{"formula": "K2Pb3P", "sg": "R-3m, #166", "xc": "r2SCAN+rVV10", "remark": "doubtful: it includes the strain energy of another functional's geometry", "energy of mixing from KPb2 and KP2 in the Fd-3m structure [meV/atom]": -45.33}